Q: What does r²SCAN give for Mn_Co (next to 9 Co and 3 Ir) in hexagonal Co₅Ir (P-62m, #189) (1 of 30 replaced)?
A: The length of lattice vector a is 4.404 angstrom, the cell length c is 4.111 angstrom, the ⟨d_NN⟩ (dopant site, 12-fold coordination) is 2.567 angstrom and the lattice volume change on a per-atom basis is 0.802 %.

Task: estimate the LDA result for the (0 1 0) surface plane of monoclinic Bi₂AgS₃Cl (P2₁/m, #11) (6.0 Å thick layer).
Answer: conduction band minimum below the vacuum level 4.52 eV

Q: What does SCAN+rVV10 give for Te_Po in cubic Cs₂PoAt₆ (Fm-3m, #225) (1 of 4 replaced) (remark: doubtful: it includes the strain energy of another functional's geometry)?
A: The substitutional energy is 0.18 eV.

Q: What does PBEsol+D3(BJ) give for Ga_As (q = 0) (next to 2 Al, 1 Ga and 1 In) in monoclinic AlGaInAs₃ (C2, #5) (36-atom supercell, referenced to the pure elements) (remark: doubtful: it includes the strain energy of another functional's geometry)?
A: The formation energy E_f is 2.33 eV.

Q: What does r²SCAN give for monoclinic NbLiSO (C2/m, #12)?
A: The formation energy per atom is -1.92 eV per atom.

Task: estimate the GGA-PBEsol result for a slab model of the (001) surface of Cr₂W (thickness ≈ 13 Å, Mo substituted for the outermost Cr).
Answer: E_vac − E_F 4.20 eV

Task: estimate the GGA-PBEsol result for MnFe7 (I4/mmm).
Answer: formation energy per atom 0.03 eV per atom

Task: estimate the r2SCAN+D3(BJ) result for monoclinic Ge₂S₂SeTe (Pm, #6).
Answer: length of lattice vector a 6.285 angstrom, lattice parameter b 3.406 angstrom, cell length c 6.405 angstrom, crystallographic density D_x 5.038 g/cm³, mean nearest-neighbour (NN) spacing 2.454 angstrom and mean interatomic distance between germanium and its 6 nearest neighbouring atoms 2.564 angstrom